At the r2SCAN+rVV10 level, C14H12CoN4O5 (space group C2/m) shows an electron band mass of 7.20 m_e.